| compound | method | interface energy [J/m²] |
|---|---|---|
| CoSi₂ deposited on Si(100), with segregated Te | r2SCAN meta-GGA | 1.28 |
| Ti₂AlC deposited on GaN(0001̄) | r2SCAN meta-GGA | -1.14 |